DFT results

According to GGA-PBE, delta-tungsten mononitride has a cell length a of 2.869 angstrom and a unit-cell parameter c of 2.900 angstrom. Experimentally, it has a = 2.893, c = 2.826 Å (hexagonal, WC type (Bh), possibly oxygen-containing). According to GGA-PBE, 3C-gallium phosphide has a cell length a of 5.506 angstrom, a density ρ of 4.008 g/cm^3, a nearest-neighbor distance averaged over all atoms of 2.384 angstrom and an average bond length from P to its 4 closest atoms of 2.384 angstrom. As measured, GaP (F-43m) has a = 5.45 Å (zincblende, table headed low temperature) and a density of 4.13 g/cm³ (zincblende, 300 K).